DFT results

We ran HSE06 hybrid DFT on P substituting for Si (site 8 of 10) in SnGeSi10 (Pmm2) (1 in 20) (remark: doubtful: it includes the strain energy of another functional's geometry) and found that its substitution energy is 0.3 eV.

We ran HSE06 hybrid DFT on neutral lithium on the silver site (Li_Ag) (site 1 of 2) in LiAg₃I₄ (I4̄2m) (32-atom supercell) and found that its calculated widest gap near the Fermi level is 3.185 eV and its calculated gap between filled and empty levels is 3.185 eV.

When neutral aluminum on the niobium site (Al_Nb) (next to 3 Al, 6 Co, 6 Mn and 1 Nb) in Nb₃Mn₅Co₃Al (P3m1) (36-atom supercell) is calculated with r2SCAN meta-GGA (remark: doubtful), the density of states within about 0.4 eV of the Fermi level is 0.912 states/eV per atom, the spin polarisation near the Fermi level is -5.25 %, the net spin moment of the cell is 21.53 μB and the largest spin moment on one atom is 2.362 μB.

When InGa2P3 (C2/m) is calculated with DFT-LDA, the calculated band gap is 0.5 eV.

We ran DFT (PBEsol) on the SrLa₄(110) surface (I4/mmm) (t_film = 7.8 Å) and found that its work function is 2.8 eV.

When Sb substituting for Se (next to 3 Mg and 1 Zn) in Mg2CdZn2Se5 (Imm2) (10% Sb) is calculated with mBJ, the calculated widest gap near the Fermi level is 0.989 eV and the calculated gap between filled and empty levels is 0.456 eV.

We ran DFT (PBEsol) on Nb₈NiPt₃ (C2/m) and found that its bulk modulus is 219 GPa.

When the (11-20) surface of LiInSe2 (R-3m) (11.7 Å film) is calculated with HISS, the calculated smallest direct gap is 2.489 eV. In experiments on bulk LiInSe2 (Pna21), the band gap is 2.85 eV.